{"formula": "S at an O vacancy near the interface of SiO2 with the polar faces of 4H-SiC", "case": "0.7 Å inside the amorphous SiO2 layer from interface 2, which it forms with the C face ((000-1)) of 4H-SiC", "xc": "HSE06", "remark": "one site in one model", "net spin moment (charge state +1) [μB]": 1, "length of the S atom's shortest bond, to C (charge state +1) [Å]": 1.724, "intrinsic atomic orbital (IAO) charge of the S atom (charge state +1) [e]": 0.26, "largest Hirshfeld spin of one atom, on S (charge state +1) [μB]": 0.48}